Calculated properties

Crystal & System & Functional & Remark & net Ni growth per cycle at 300 °C [atoms/nm²] & net Ni growth per cycle at 400 °C [atoms/nm²] \\
\hline
thermal ALD of Ni on Ni(111) from Ni(dmap)2, then Si2H6 & doses: 10 Pa for 2 s then 100 Pa for 10 s, with 5 s purges, dmap: 1-dimethylamino-2-propoxide & a mean-field microkinetic model on RPBE//rev-vdW-DF2 (worse than guessing on published processes) & this model missed its lab check; the model has no sink for the precursor's carbon, so any that stays limits growth; no growth of Ni, with solid NiSi favoured; that may be false, as this functional puts deposition too far uphill & 0.00 & 0.00 \\